Task: estimate the HSE06 ΔSCF on r2SCAN+rVV10 geometries result for an O atom (bonded to H and C, and to Ga of the surface; donating an H bond to O) of intact adsorbed MeOH on clean β-Ga<sub>2</sub>O<sub>3</sub>(010) surface (coverage 0.73 × 10¹⁴ cm⁻²) (remark: not checked against measurements; the surface is metastable, as it has a lower form).
Answer: O 1s core-level shift (CLS) with respect to O bonded to H and C in gas-phase MeOH -0.09 eV

Task: estimate the PBEsol ΔSCF on HSE06 geometries result for an O atom (bonded to 2 Si at 1.62 Å with an angle of 128°; 3.6 Å from the defect's centre; 2.8 Å into the amorphous SiO2 from the interface) at a Si dangling bond (backed by three Si, a model of the Pb1 centre) with Al in place of the Si (charge 0; 0.8 Å into the Si from the interface) in a stack of SiO<sub>2</sub>/Si(001) (remark: atoms' shifts narrowly missed their lab check; one small model of the interface).
Answer: core-level shift (CLS) of O 1s from its mean binding energy inside the pristine (defect-free) amorphous SiO<sub>2</sub> -0.19 eV, initial-state component of the O 1s binding-energy shift, referenced to the average peak position inside the pristine a-SiO<sub>2</sub> 0.08 eV and final-state contribution to the O 1s core-level shift relative to the mean line inside defect-free amorphous SiO<sub>2</sub> -0.27 eV

Task: estimate the r2SCAN ΔSCF on HSE06 geometries result for an O atom (bonded to 3 Al at 1.75 to 1.86 Å; 2.6 Å from the defect's centre; 4.9 Å into the amorphous Al2O3 from the interface) at an O vacancy with added H (charge +3; 4.7 Å into the amorphous Al2O3 from the interface) in a stack of amorphous Al2O3 on amorphous In3GaZn2O8 (remark: atoms' shifts narrowly missed their lab check; one small model of the interface; includes a wider rearrangement of the stack; atoms move off their sites; the passivant doesn't stay bonded at the defect).
Answer: core-level shift (CLS) of O 1s from its mean binding energy inside the pristine (defect-free) amorphous Al<sub>2</sub>O<sub>3</sub> 1.42 eV

Task: estimate the LAK ΔSCF on r2SCAN geometries result for the O atom (of those within 4 Å) whose 1s level changes most at an O vacancy holding two H (charge 0) in amorphous Ga-Zn mixed oxide with a molar Ga-to-Zn ratio of 1:1 (remark: not checked against measurements; a learned potential made the glass; some sites include a lasting rearrangement of the glass).
Answer: O 1s core-level shift (CLS) averaged over 8 sites and referenced to the mean O binding energy in the defect-free film 0.05 eV, O 1s BE shift vs. the defect-free film's O mean (lowest of 8 sites) -0.89 eV, O 1s binding energy minus its mean over O atoms in the defect-free film, highest of 8 sites 0.54 eV and O 1s ΔBE spread (1σ over 8 sites) 0.52 eV

Q: What does HSE06 ΔSCF on r2SCAN geometries give for a hydroxyl's O at an O vacancy holding two H (charge +2) in amorphous In-Ga-Zn-O (In:Ga:Zn = 4:1:1) (remark: a learned potential made the glass; without the cell's charged background, about 0.2 eV higher per unit of positive charge; some sites aren't minima in HSE06; some sites include a lasting rearrangement of the glass)?
A: The O 1s core-level shift (CLS) averaged over 7 sites and referenced to the mean O binding energy in the defect-free film is 1.65 eV, the O 1s BE shift vs. the defect-free film's O mean (lowest of 7 sites) is 1.24 eV and the O 1s binding energy minus its mean over O atoms in the defect-free film, highest of 7 sites is 2.05 eV.

Q: What does r2SCAN ΔSCF give for an O atom (of a hydroxyl; neighbours Zn at 2.05 Å (which has 5 O), Zn at 2.05 Å (4 O); H at 0.974 Å; 0.97 Å from the defect) at interstitial H (charge -1; as a hydroxyl; nearest metals Zn at 2.5 Å, Zn at 2.7 Å, In at 2.8 Å, In at 2.8 Å and In at 3.0 Å) in amorphous In-Zn mixed oxide with a molar In-to-Zn ratio of 1:1 (remark: a learned potential made the glass; it may ionize in a larger cell; metals trap two of the electrons, and in HSE06 such forms are almost never as stable as charge +1; without the cell's charged background, about 0.2 eV higher per unit of positive charge)?
A: The O 1s core-level binding energy shift relative to the O average in the defect-free film is 0.15 eV.

Q: What does r2SCAN ΔSCF give for an O atom (neighbours Ga at 1.82 Å (which has 4 O), Ga at 1.89 Å (4 O), Ga at 2.12 Å (5 O); 2.59 Å from the defect) at an O vacancy (charge 0; the missing O was bonded to 3 Ga; nearest metals Ga at 1.4 Å, Ga at 1.7 Å, Ga at 2.1 Å, Ga at 3.1 Å and Ga at 3.6 Å) in amorphous In-Ga mixed oxide with a molar In-to-Ga ratio of 1:5 (remark: not checked against measurements; a learned potential made the glass)?
A: The O 1s core-level binding energy shift relative to the O average in the defect-free film is -0.41 eV.

Task: estimate the LAK ΔSCF on r2SCAN geometries result for an O atom (of a hydroxyl; neighbours Zn at 2.06 Å (which has 4 O), Zn at 2.07 Å (4 O), Zn at 2.12 Å (4 O); H at 0.972 Å; 0.97 Å from the defect) at interstitial H (charge +1; as a hydroxyl; nearest metals Zn at 2.3 Å, Zn at 2.4 Å, Zn at 2.5 Å, Zn at 2.8 Å and In at 3.3 Å) in amorphous In-Zn oxide (In:Zn = 1:3) (remark: a learned potential made the glass; includes a lasting rearrangement of the glass; without the cell's charged background, about 0.2 eV higher per unit of positive charge).
Answer: O 1s core-level binding energy shift relative to the O average in the defect-free film 1.50 eV

Q: What does LAK ΔSCF on r2SCAN geometries give for an O atom (neighbours In at 2.15 Å (which has 6 O), In at 2.20 Å (5 O), In at 2.25 Å (6 O), In at 2.28 Å (6 O)) in amorphous In2O3 (defect-free, quenched sample 6) (remark: not checked against measurements; a learned potential made the glass)?
A: The O 1s core-level binding energy shift relative to the O average in the defect-free film is 0.12 eV.

Task: estimate the r2SCAN ΔSCF on r2SCAN+rVV10 geometries result for a surface O atom (bonded to H and 2 La, and to Zr of the adsorbate; 0.1 Å above the adsorbate-free surface's top heavy atom) beside the adsorbed product of the step O-H* + Zr(NMe2)4 → O-Zr(NMe2)3* + HNMe2 on hydroxylated hexagonal La2O3(0001), with 10.0 OH per nm² (coverage 0.83 per nm²) (remark: its lab check passed, but had no case like this; one of several forms of this termination; the surface is metastable, as it has a lower form; the substrate's O line converged slowly; the product may have lower forms; a little less sure, as it converged slowly).
Answer: E<sub>B</sub>(O 1s) − E<sub>B</sub>(substrate O 1s) 2.67 eV and final-state (screening) contribution to the O 1s binding energy shift from the substrate line 1.28 eV

Q: What does HSE06 ΔSCF on r2SCAN geometries give for an O atom (neighbours Ga at 1.87 Å (which has 5 O), In at 2.22 Å (6 O), In at 2.24 Å (5 O), In at 2.28 Å (5 O); 2.54 Å from the defect) at interstitial H (charge -1; as H on metal; nearest metals In at 1.8 Å, Ga at 2.4 Å, Ga at 2.9 Å, In at 2.9 Å and Zn at 3.0 Å) in amorphous In-Ga-Zn-O (In:Ga:Zn = 3:2:1) (remark: not checked against measurements; a learned potential made the glass; usually not the lowest form at this charge; without the cell's charged background, about 0.2 eV higher per unit of positive charge)?
A: The O 1s core-level binding energy shift relative to the O average in the defect-free film is 0.20 eV.

Q: What does PBEsol ΔSCF on HSE06 geometries give for an O atom (bonded to 2 Si at 1.63 to 1.65 Å with an angle of 132°; 3.3 Å from the defect's centre; 1.8 Å into the amorphous SiO2 from the interface) at an O vacancy (charge 0; 0.4 Å into the Si0.5Ge0.5 from the interface) in a stack of Si<sub>0.5</sub>Ge<sub>0.5</sub>(001)/SiO<sub>2</sub> heterostructure with the Si<sub>0.5</sub>Ge<sub>0.5</sub> epitaxially strained to Si (remark: atoms' shifts narrowly missed their lab check; one small model of the interface; the alloy is an ordered stand-in)?
A: The ΔBE (O 1s, same atom, with defect minus without) is 0.03 eV, the initial-state part of the defect-induced O 1s BE shift (same atom, with vs. without the defect) is 0.06 eV and the final-state (screening) contribution to the O 1s binding energy shift relative to the same atom in the defect-free structure is -0.03 eV.

Q: What does HSE06 ΔSCF on r2SCAN geometries give for an O atom (of a hydroxyl; neighbours In at 2.09 Å (which has 6 O), Ga at 2.15 Å (5 O), In at 2.29 Å (6 O); H at 0.978 Å; 0.98 Å from the defect) at interstitial H (charge +1; as a hydroxyl; nearest metals Ga at 2.5 Å, In at 2.6 Å, Ga at 2.7 Å, In at 2.9 Å and Ga at 2.9 Å) in amorphous In-Ga-Zn oxide (In:Ga:Zn = 2:3:1) (remark: a learned potential made the glass; without the cell's charged background, about 0.2 eV higher per unit of positive charge)?
A: The O 1s core-level binding energy shift relative to the O average in the defect-free film is 1.50 eV.

Q: What does PBEsol ΔSCF on HSE06 geometries give for an O atom (bonded to 1 H at 0.96 Å and 2 Al at 1.89 to 1.99 Å; bonded to the added H; 2.6 Å into the amorphous Al2O3 from the interface) at interstitial H (charge +1; 1.9 Å into the amorphous Al2O3 from the interface) in a stack of amorphous HfO<sub>2</sub>/amorphous Al<sub>2</sub>O<sub>3</sub> heterostructure (remark: atoms' shifts narrowly missed their lab check; one small model of the interface)?
A: The core-level shift (CLS) of O 1s from its mean binding energy inside the pristine (defect-free) amorphous Al<sub>2</sub>O<sub>3</sub> is 2.31 eV, the initial-state component of the O 1s binding-energy shift, referenced to the average peak position inside the pristine a-Al<sub>2</sub>O<sub>3</sub> is 1.91 eV and the final-state contribution to the O 1s core-level shift relative to the mean line inside defect-free amorphous Al<sub>2</sub>O<sub>3</sub> is 0.40 eV.

Q: What does HSE06 ΔSCF on r2SCAN geometries give for an O atom (neighbours Ga at 1.98 Å (which has 5 O), Ga at 2.03 Å (5 O), In at 2.22 Å (6 O), In at 2.24 Å (6 O)) in amorphous In-Ga mixed oxide with a molar In-to-Ga ratio of 3:1 (quenched sample no. 7, free of defects) (remark: not checked against measurements; a learned potential made the glass)?
A: The O 1s core-level binding energy shift relative to the O average in the defect-free film is 0.17 eV.

Task: estimate the HSE06 ΔSCF on r2SCAN geometries result for an O atom (neighbours Ga at 1.84 Å (which has 4 O), In at 2.02 Å (4 O), In at 2.25 Å (4 O); 3.62 Å from the defect) at an O vacancy holding one H (charge -1; as H on metal; the missing O was bonded to 1 In and 2 Ga; nearest metals Ga at 1.6 Å, In at 1.7 Å, Ga at 2.1 Å, Ga at 3.2 Å and Ga at 3.8 Å) in amorphous In-Ga oxide (In:Ga = 1:2) (remark: not checked against measurements; a learned potential made the glass; metals trap two of the electrons, and in HSE06 such forms are almost never as stable as charge +1; without the cell's charged background, about 0.2 eV higher per unit of positive charge).
Answer: O 1s core-level binding energy shift relative to the O average in the defect-free film -0.17 eV